The (211) surface of Fe2GeS4 (space group P-42m) was studied in r²SCAN, where its surface energy equals 0.5 J/m2.

CdGa4ON4 (space group Cmc21) was studied in DD-r2SCANH with spin-orbit coupling, where its excess of the least direct gap over the band gap by DD-r2SCANH equals 0.00 eV.

Nb15Si4N21 (space group P-6m2) was studied in r²SCAN, where its magnetic moment equals 0.0 μB/atom.

LaPtSb (space group F-43m) (temperature: 900, bands: hse06, carriers: holes, doping: 19) was studied in strained cells' levels (r2SCAN, without spin-orbit coupling), where its holes' deformation potential equals 1.5 eV.